First-principles data

According to PET-OMat-S (machine-learned potential), Rb3NaAg2Bi2 (space group Pm) has a bulk modulus K of 12 GPa.
According to DFT-PBEsol, NdIr₂Cd intermetallic (space group Pmma) has a DOS near E_F (about ±0.2 eV) of 0.912 states/eV per atom.